Computed values

| crystal | case | theory | remark | outward kinetic energy left to the Mo once it has escaped (estimated after a recoil of 22.94 eV) [eV] | outward kinetic energy left to the Mo once it has escaped (estimated after a recoil of 24.2 eV) [eV] |
|---|---|---|---|---|---|
| monolayer of MoS2, with one top S in 16 missing | recoil ejection of Mo from the surface, outward normal impulse on the molybdenum atom, bound to the surface via 6 sulfur neighbors and recessed 1.55 Å from the highest atom, 1.40 nm² simulation cell at 0 K | r2SCAN molecular dynamics | not checked against measurements | 0.36 | 1.71 |